Calculated properties

We ran r2SCAN on BeZnP4 (space group #14) and found that its magnetic moment per atom is 0.00 μ_B/atom. When Sc3Pd4Sn (space group Im-3m) is calculated with r2SCAN, the magnetic moment per atom is 0.00 μ_B/atom. We ran r2SCAN on Pb2Sc4HfO12 (space group #2) and found that its magnetic moment per atom is 0.00 μ_B/atom. When BaMg2Bi2 (space group I4/mmm) is calculated with r2SCAN+rVV10, the magnetic moment per atom is 0.00 μ_B/atom.